{"compound": "amorphous indium-zinc oxide (1:2 In:Zn)", "system": "Zn atom (bonded to 4 O; 3.48 Å from the defect) at an O vacancy holding one H (charge +1; as H on metal; the missing O was bonded to 4 Zn; nearest metals Zn at 1.9 Å, Zn at 1.9 Å, Zn at 2.4 Å, Zn at 3.1 Å and Zn at 3.2 Å)", "method": "LAK on r2SCAN geometries", "remark": "such values missed their lab check; a learned potential made the glass", "⁶⁷Zn C_Q [MHz]": -15.4}
{"compound": "amorphous gallium-zinc oxide (1:1 Ga:Zn)", "system": "Zn atom (bonded to 4 O; 3.70 Å from the defect) at interstitial H (charge -1; as H on metal; nearest metals Zn at 1.6 Å, Zn at 2.0 Å, Zn at 3.2 Å, Ga at 3.2 Å and Zn at 3.5 Å)", "method": "LAK on r2SCAN geometries", "remark": "such values missed their lab check; a learned potential made the glass; usually not the lowest form at this charge", "⁶⁷Zn C_Q [MHz]": 19.6}